First-principles data

Task: estimate the BEEF-vdW, on RPBE's structures result for the (301) face of tetragonal Pd6CuGa2 in P4_2/mnm.
Answer: adsorption energy of OH by BEEF-vdW 0.17 eV, adsorption energy of OOH by BEEF-vdW 3.40 eV and adsorption energy of OH less that of OOH by BEEF-vdW -3.23 eV

Task: estimate the BEEF-vdW, on RPBE's structures result for the (210) face of FeB-type titanium monosilicide in Pnma.
Answer: adsorption energy of OH by BEEF-vdW -0.84 eV, adsorption energy of Cl by BEEF-vdW -1.35 eV and adsorption energy of Cl less that of OH by BEEF-vdW -0.51 eV

Q: What does BEEF-vdW, on RPBE's structures give for the (0001) face of rhombohedral Na6CuGe2 in R-3m (remark: relaxed again to a volume 9% larger than its try's)?
A: The adsorption energy of OH by BEEF-vdW is -1.45 eV, the adsorption energy of OOH by BEEF-vdW is 1.65 eV and the adsorption energy of OH less that of OOH by BEEF-vdW is -3.10 eV.

Q: What does BEEF-vdW, on RPBE's structures give for the (10-10) face of rhombohedral Ti2Ni3Cu3 in R32?
A: The adsorption energy of OH by BEEF-vdW is -1.86 eV, the adsorption energy of Cl by BEEF-vdW is -2.37 eV and the adsorption energy of Cl less that of OH by BEEF-vdW is -0.51 eV.

Q: What does BEEF-vdW, on RPBE's structures give for the (010) face of orthorhombic Ba3Pt2Sb3 in Cmcm (slab: large)?
A: The adsorption energy of OH by BEEF-vdW is -0.98 eV, the adsorption energy of OOH by BEEF-vdW is 2.06 eV and the adsorption energy of OH less that of OOH by BEEF-vdW is -3.038 eV.

Q: What does BEEF-vdW, on RPBE's structures give for the (101) face of tetragonal Ti2CN in P4/mmm (slab: large)?
A: The adsorption energy of OH by BEEF-vdW is -2.66 eV.

Task: estimate the BEEF-vdW, on RPBE's structures result for the (301) face of tetragonal Pd6CuZn2 in P4_2/mnm.
Answer: adsorption energy of OH by BEEF-vdW 0.32 eV, adsorption energy of OOH by BEEF-vdW 3.57 eV and adsorption energy of OH less that of OOH by BEEF-vdW -3.25 eV